[DFT-PBEsol] vacancy-ordered double perovskite Cs2TeCl6, -1% biaxial strain in the (001) plane: energy difference ΔE with respect to the unstrained lattice = 0.382 meV/atom, mean in-plane normal stress in the tension-positive convention = -0.199 GPa
[DFT-PBE] cubic SrTiO3 [Pm-3m, no. 221], -1% uniaxial strain along [110]: energy difference ΔE with respect to the unstrained lattice = 1.110 meV/atom, uniaxial normal stress (compression negative) = -2.737 GPa
[LDA+U] FeOCl [P2/c, no. 13], -0.5% uniaxial strain along [100] (remark: doubtful: it includes the strain energy of another functional's geometry): energy difference ΔE with respect to the unstrained lattice = -3.191 meV/atom
[DFT-PBE] InGaN2 [Pmn2_1, no. 31], +2% biaxial strain in the (001) plane, other dimensions held: energy difference ΔE with respect to the unstrained lattice = 11.24 meV/atom, mean in-plane normal stress in the tension-positive convention = 6.412 GPa